DFT results

La6Pt4Sn (space group Cmcm) was studied in DFT (r2SCAN), where its E_f equals -1.1 eV per atom.

MnNiZn (space group Imm2) was studied in DFT (r2SCAN), where its E_f equals -0.2 eV per atom.

Within DFT (r2SCAN), CSc3Si (space group Pm-3m, cubic) is found to have an E_f of -0.8 eV per atom.

Within r2SCAN+rVV10, Cl6F2Pb (space group P-1, triclinic) is found to have an E_f of -0.9 eV per atom.

Within DFT (r2SCAN), Ga2GePd8 (space group Immm, orthorhombic) is found to have an E_f of -0.5 eV per atom.

Within r2SCAN+rVV10, ORb6Se2 (space group P-3m1, trigonal) is found to have an E_f of -1.2 eV per atom.

Within DFT (r2SCAN), ScTa2C3 (space group Immm) is found to have an E_f of -0.8 eV per atom.

AgCl6Na2Tl3 (space group C2/m, monoclinic) was studied in r2SCAN+rVV10, where its E_f equals -1.4 eV per atom.